Calculated properties

Q: What does DFT-LDA give for the (110) face of CsClF (space group I4/mmm, #139) (slab thickness = 12.0 Å)?
A: The CBM depth below vacuum is 3.06 eV.

Q: What does DFT (PBEsol) give for the (11-20) surface of MgPbSnSe3 (space group P3m1) (4.1 Å film)?
A: The CBM depth below vacuum is 3.26 eV.

Task: estimate the DFT (PBEsol) result for a (100) film of PdF4 (about 12 Å thick, with Cl for the outermost F).
Answer: CBM depth below vacuum 7.84 eV

Task: estimate the r²SCAN+rVV10 result for a sheet of ZrSnS4 (space group C2/m) (1 layer).
Answer: CBM depth below vacuum 5.30 eV